Computed values

Task: estimate the r2SCAN result for the (0001) beryllium surface [P6₃/mmc, hexagonal].
Answer: adsorption energy of the undissociated H₂O molecule with the r²SCAN meta-GGA -0.17 eV

Task: estimate the r2SCAN result for the (1 0 1) Sb₅Se surface [Imm2, orthorhombic].
Answer: adsorption energy of the undissociated H₂O molecule with the r²SCAN meta-GGA -0.17 eV

Q: What does r2SCAN give for the (1 0 1̄) Sr₂Ho₃Te₆ surface [C2/m, monoclinic]?
A: The adsorption energy of the undissociated H₂O molecule with the r²SCAN meta-GGA is -0.91 eV.

Task: estimate the r2SCAN result for the (0 0 1) Ti₆VGa₅ surface [P2/m, monoclinic].
Answer: adsorption energy of the undissociated H₂O molecule with the r²SCAN meta-GGA -0.81 eV

Q: What does r2SCAN give for the (1 2 1) MnAu₄ surface [I4/m, tetragonal]?
A: The adsorption energy of the undissociated H₂O molecule with the r²SCAN meta-GGA is -0.67 eV.

Task: estimate the r2SCAN result for the (0 0 1) In₄GeS₃ surface [I4/mmm, tetragonal].
Answer: adsorption energy of the undissociated H₂O molecule with the r²SCAN meta-GGA -0.54 eV

Task: estimate the r2SCAN result for the (110) surface of Cu7Ag [Pmmm].
Answer: adsorption energy of the undissociated H₂O molecule with the r²SCAN meta-GGA -0.32 eV

Task: estimate the r2SCAN result for the (1 1 2) PdBe₃ surface [I4/mmm, tetragonal].
Answer: adsorption energy of the undissociated H₂O molecule with the r²SCAN meta-GGA -0.67 eV